Computed values

Calculations on Sc_In in rock-salt InP (Fm-3m) (site fraction 1/16) with DFT-r2SCAN yield a lattice parameter along the a axis of 5.490 Å, a doped-site bond distance d_avg, averaged over the 6 nearest neighbours of 2.727 Å and a per-atom volume change ΔV/V0 of -0.231 %.
With DFT-PBEsol, we obtain for Pd3AuSb8 (0001) (R-3) (slab thickness = 3.8 Å) a calculated bandgap of 0.00 eV.
Calculations on Hf2MoPtSi2 (110) (Pmn21) (slab thickness = 9.7 Å) with BEEF-vdW yield a calculated bandgap of 0.00 eV.
Calculations on Cd2BiSbO6 (R3) with SevenNet-l3i5 (machine-learned potential) yield an atomic volume of 14.3 Å3/atom.
With DFT-PBEsol, we obtain for the (11-20) surface of CdZn2STe2 (P3m1) (6.4 Å film) a conduction band minimum below the vacuum level of 3.72 eV.
Calculations on the (101) surface of V5Pt4Ni (P4/mmm) (10.5 Å film) with DFT-PBEsol yield a specific surface energy of 2.96 J m-2.
With PET-OMat-S (machine-learned potential), we obtain for DyTi2Ga4 (I4/mmm) an atomic volume of 17.8 Å3/atom.
Calculations on Ag2Au6Sn (Imm2) with SCAN yield an electronic DOS in a window of about ±0.4 eV centered on the Fermi energy of 0.296 states/eV per atom.
Calculations on neutral Na_i in NaNpCO5 (Pmn21) (calculated in a cell of 32 atoms) with DFT-PBEsol yield a net μ_spin per cell of 9 μ_B and a largest single-site spin moment (m_max) of 1.715 μ_B.
Calculations on Se_O (site 4 of 4) in MgTi2O4 (R3m) (site fraction 1/16) with DFT-r2SCAN yield an electronic DOS in a window of about ±0.4 eV centered on the Fermi energy of 0.441 states/eV per atom.
With rVV10, we obtain for a sheet of CrSeI (P21/m) (2L) a net magnetic moment μ of 1.00 μB/atom.
Calculations on neutral V_Sc (next to 1 C and 2 N) in Sc4CN (P2/m) (24-atom supercell, referenced to the pure elements) with DFT-PBEsol yield a defect formation enthalpy ΔHf of 3.21 eV.